| formula | symmetry | system | theory | remark | result | experiment |
|---|---|---|---|---|---|---|
| Be3CdCu3S7 | R3m | - | PET-OMAD-S (machine-learned potential) | - | elastic stiffness constant C44 25.04 GPa; VRH Poisson's ratio 0.354; polycrystalline P-wave velocity 5.487 km/s; polycrystalline shear wave velocity 2.606 km/s; θ_D from the mean sound velocity 342.4 K | - |
| W2CoIr | Pmma | -2.25% biaxial strain in the (010) plane | optPBE-vdW | - | theoretical band gap 0.00 eV | - |
| LuAlH6 | R-3m | - | optPBE-vdW | doubtful | hole eff. mass (directional harmonic avg.) 0.472 mₑ | - |
| S5Sn6 | C2/m | +1.6% uniaxial strain along [001] | CHGNet 0.3.0 (machine-learned potential) | doubtful: it relaxed to a cell whose proportions differ from the given one's by over 8% | V/N 26.0 Å³ per atom | - |
| OZn | - | +2.4% biaxial strain in the (10-10) plane | SCAN+rVV10 | - | average electron effective mass 0.17 mₑ | unstrained OZn (hexagonal, P63mc): electron mass 0.27 m_e (300 K) |
| Ba3Fe2Se9Sr | P3m1 | at 3 GPa | PBEsol | not the ground state | V/N 25.7 Å³ per atom | - |
| AlNbO7Sc2 | C2/m | C2/m order with 0% unlike pairs | HSE12 | - | median of the energy distribution of optical transitions 10.12 eV | - |
| Mg6O8Sn | Fm-3m | +1.5% biaxial strain in the (001) plane | HSE06 | - | V/N 10.5 Å³ per atom | - |
| MgZrPd2 | Cmmm | - | PET-MAD-S 1.6 (machine-learned potential) | doubtful: it relaxed to a cell whose proportions differ from the given one's by over 8% | V/N 17.7 Å³ per atom | - |
| Al4Co2NiRu | P4/mmm | -2.4% biaxial strain in the (100) plane | r2SCAN | doubtful | strain energy 15.74 meV atom⁻¹; mean in-plane stress σ_∥ (positive = tensile) -8.793 GPa | - |
| Hg2SeTe2Zn | P3m1 | at 4 GPa | PBEsol | - | V/N 28.3 Å³ per atom | - |
| orthorhombic Se2Si | Ibam | -1.5% biaxial strain in the (001) plane | LDA | - | lowest Γ-point phonon frequency excluding acoustic modes (imaginary reported as negative) 55.22 cm^-1 | - |